Computed values

When Pb3SnS4 (space group Cmmm) (at 4.5 GPa) is calculated with DFT-r2SCAN, the first-shell S bond distance (max.) is 2.939 Å and the ΔV/V0 is -6.734 %.